Computed values

- GaInSeTe, sheet, bilayer, 0° twist, Se at the hollow site: DFT (LDA) (remark: doubtful) ionization energy 4.8 eV
- PtPdSr (space group Imma, orthorhombic), superlattice, 1/1 stacking: WC density of states within about 0.4 eV of the Fermi level 0.519 states/eV per atom
- molybdenum ditelluride (MoTe2), sheet, 2L, parallel orientation, Te eclipsing Te: DFT (LDA) binding energy of the two layers 0.081 J/m²
- BiCdBaF (space group P4/nmm, tetragonal): DFT-PBE (remark: doubtful: the gap is so narrow that the bands may be inverted) hole mass (harmonic mean over directions) 0.210 m_e